DFT results

- bilayer of SnSSe (Se-Sn-S from the bottom) on GaSe with its upper layer shifted 5/6 of the cell's long diagonal from AbbA AbC stacking, letters read from the bottom, capitals for anions, all layers strained to one lattice, AbbA BcA stacking at 1/3: r2SCAN+rVV10 (remark: not checked against measurements) energy relative to AbbA BcA stacking 44.28 meV per unit cell, interlayer spacing between the facing atomic planes 3.634 Å, electrostatic potential step (vacuum above minus below) -334.6 mV